{"formula": "baddeleyite (O2Zr)", "case": "(Vac(O) + Sc(Zr)) complex, charge 0, spin 1/2, on the O site with 3 Zr at a mean 2.09 Å, about C1 symmetry, nucleus: Zr with 6 O at 2.04 to 2.26 Å, 3.45 Å from the atom with the most spin", "xc": "DFT-HSE06", "remark": "not checked against measurements", "⁹¹Zr quadrupole coupling constant C_Q [MHz]": -43.4, "EFG asymmetry (V_xx − V_yy)/V_zz": 0.81}